PBEsol run on Ba1 O6 Sr1 Zr2 (P4/mmm), (001) in-plane biaxial strain of +1.2% finished: strain along the (001) plane normal = -0.549 %
PBEsol run on Ge4 Pb1 (I4̄m2), (001) in-plane biaxial strain of +3.6% finished: strain along the (001) plane normal = -3.424 %
r2SCAN run on Ir1 Re3 (I4/mmm), (001) in-plane biaxial strain of -2% finished: strain along the (001) plane normal = 1.685 %
PBEsol run on Ba2 O6 Sn1 Zr1 (P4/mmm), (001) in-plane biaxial strain of -0.5% finished: strain along the (001) plane normal = 0.286 %
PBEsol run on L10 FeNi, (001) in-plane biaxial strain of +2% finished: strain along the (001) plane normal = -1.982 %
PBEsol run on Nb1 O6 Ru1 Sr2 (I4/m), (001) in-plane biaxial strain of +1.5% finished: strain along the (001) plane normal = -0.883 %
PBEsol run on Ba2InNbO6 (P4/mmm), +1% biaxial strain in the (001) plane finished: strain along the (001) plane normal = -0.669 %
PBE run on K2OsCl5Br (I4mm), -3% biaxial strain in the (001) plane finished: strain along the (001) plane normal = 3.049 %
r2SCAN run on Ta2VC3 (I4/mmm), +0.75% biaxial strain in the (001) plane finished: strain along the (001) plane normal = -0.309 %
PBEsol run on Fe2 Ni3 Pt3 (P4mm), (001) in-plane biaxial strain of +0.75% finished: strain along the (001) plane normal = -0.961 %
PBE run on CuO (cupric oxide) (P4₂/mmc), (001) in-plane biaxial strain of -1.5% (remark: doubtful) finished: strain along the (001) plane normal = 1.188 %
r2SCAN run on F7 Ge1 Tl3 (P4/mbm), (001) in-plane biaxial strain of +1.6% finished: strain along the (001) plane normal = -1.607 %
PBEsol run on SrBaRu2O6 (P4/mmm), -1.5% biaxial strain in the (001) plane finished: strain along the (001) plane normal = 1.252 %
PBEsol run on ZrCd2 (I4/mmm), -1.5% biaxial strain in the (001) plane finished: strain along the (001) plane normal = 1.949 %
LDA run on Co3 Ni3 Pt2 (P4̄m2), (001) in-plane biaxial strain of +1.6% finished: strain along the (001) plane normal = -1.858 %
PBE run on Co3 Fe3 Pt2 (P4̄m2), (001) in-plane biaxial strain of +0.5% finished: strain along the (001) plane normal = -0.607 %